Calculated properties

[r²SCAN] tetragonal Zr₂SiGeO₈ (I-4m2), +2% biaxial strain in the (110) plane: E_strain = 8.628 meV/atom, average of the two in-plane principal stresses (tension taken as positive) = 5.991 GPa
[GGA-PBEsol] ZnAlPSe (R3m), +1.6% biaxial strain in the (0001) plane: E_strain = 4.817 meV/atom, average of the two in-plane principal stresses (tension taken as positive) = 2.437 GPa
[GGA-PBEsol] tetragonal Cs₂PtF₄Cl₂ (I4/mmm), +2% uniaxial strain along [001], other dimensions held: E_strain = 0.388 meV/atom, uniaxial tensile stress (negative in compression) = 0.270 GPa
[HISS] In5NP4 (R3m), +3% uniaxial strain along [0001]: E_strain = 9.684 meV/atom, uniaxial tensile stress (negative in compression) = 4.598 GPa
[GGA-PBEsol] wurtzite ZnO (P63mc), +1.6% biaxial strain in the (11-20) plane: E_strain = 2.911 meV/atom, average of the two in-plane principal stresses (tension taken as positive) = 3.061 GPa
[r²SCAN+rVV10] 2H-BaNiO3 (P63/mmc), -2% uniaxial strain along [0001]: E_strain = 4.567 meV/atom, uniaxial tensile stress (negative in compression) = -5.675 GPa
[r²SCAN] tetragonal YScIn₂N₄ (P4/mmm), +3.6% biaxial strain in the (001) plane: E_strain = 30.86 meV/atom, average of the two in-plane principal stresses (tension taken as positive) = 9.655 GPa
[PET-OMat-S (machine-learned potential)] tetragonal GaAlP₂ (P-4m2), -1.5% uniaxial strain along [100]: E_strain = 1.913 meV/atom, uniaxial tensile stress (negative in compression) = -1.967 GPa
[r²SCAN] tetragonal Zn₂SeTe (P-4m2), +1.5% uniaxial strain along [001]: E_strain = 1.132 meV/atom, uniaxial tensile stress (negative in compression) = 0.689 GPa
[PET-OMat-S (machine-learned potential)] rhombohedral RbAu₃Si (R3m), +1.5% biaxial strain in the (11-20) plane: E_strain = 2.567 meV/atom, average of the two in-plane principal stresses (tension taken as positive) = 1.117 GPa
[WC] chalcopyrite AgGaS₂ (I-42d), -0.75% uniaxial strain along [001]: E_strain = 0.109 meV/atom, uniaxial tensile stress (negative in compression) = -0.212 GPa
[GGA-PBEsol] monoclinic GaNbO₄ (C2/m), +1.5% biaxial strain in the (010) plane: E_strain = 5.067 meV/atom, average of the two in-plane principal stresses (tension taken as positive) = 4.210 GPa